Computed values

## tetragonal ThNiAsN (P4/nmm)
r²SCAN results
formation energy: -1.30 eV per atom